Calculated properties

PBEsol, with HSE06's band energies run on hexagonal BeTe [P63mc] finished: μh ⊥ c (tetragonal, trigonal or hexagonal) = 750 cm²/(V s), acoustic-phonon share of the inverse hole mobility 1/μh (nearest 5%) = 20 %